At the B3LYP-D4/C-PCM level, the second TS in the oxidation of the Ge-Sn linkage of the GeH2(OH)-SnH3 GeSn cluster by H2O2 in aqueous solution (3 further explicit waters, etchant at 1 mol/L, multistep oxidation; at this point: Sn-O forms, Ge-Sn breaks and O-O breaks) shows a Ge-Sn distance (bond to the leaving group) of 2.701 Å and a magnitude of the imaginary frequency of 393 cm-1.

According to B3LYP-D4/C-PCM, the fourth intermediate in the aqueous oxidation of the Ge-Sn bond of GeF3-SnH3 (a cluster model of GeSn) by HO2⁻ (3 further explicit waters, etchant at 1 mol/L, multistep oxidation; at this point: with the bond broken and nothing in its place) has a Ge-Sn distance (bond to the leaving group) of 5.264 Å.